DFT results

Within TASK, rhombohedral Al6BAs7 (space group R3m, rhombohedral) is found to have an electron effective mass m* of 0.13 m_e.
orthorhombic NaAlPoTe (space group Ima2, orthorhombic) was studied in PBEsol, where its electron effective mass m* equals 0.26 m_e.
Within r2SCAN, tetragonal cesium gold bromide Cs5AuBr4 (space group I4/mmm, tetragonal) is found to have an electron effective mass m* of 0.52 m_e.
Within PBEsol, MgPb2Sn2Te5 (space group Imm2) (remark: doubtful: the gap is so narrow that the bands may be inverted) is found to have an electron effective mass m* of 0.21 m_e.
Within rev-vdW-DF2, monoclinic Li3AsSe3S (space group Cm, monoclinic) (remark: doubtful) is found to have an electron effective mass m* of 0.89 m_e.
Within r2SCAN, tetragonal cesium barium antimonide CsBaSb (space group P4/nmm, tetragonal) is found to have an electron effective mass m* of 0.29 m_e.
Within PBEsol, orthorhombic potassium lutetium fluoride KLu2F7 (space group Cmmm, orthorhombic) is found to have an electron effective mass m* of 0.56 m_e.
Li2CdSiSe2STe (space group Cm) was studied in r2SCAN, where its electron effective mass m* equals 0.22 m_e.
monoclinic BaSr5Se2Te4 (space group C2/m, monoclinic) was studied in PBEsol (remark: doubtful), where its electron effective mass m* equals 0.36 m_e.
rhombohedral CaGe2Br6 (space group R-3m, rhombohedral) was studied in r2SCAN+rVV10, where its electron effective mass m* equals 0.42 m_e.
NaSr2RbCl6 (space group R3) was studied in vdW-DF2, where its electron effective mass m* equals 0.43 m_e.
Within r2SCAN+D3(BJ)-ATM, orthorhombic Li3VS2Se2 (space group Cmm2, orthorhombic) is found to have an electron effective mass m* of 2.09 m_e.